PBE run on PtNi5 (space group Pmmm) finished: heat of formation = -0.02 eV per atom
PBEsol run on CoAlNi (space group P3m1) finished: mean atomic volume = 11.4 Å3/atom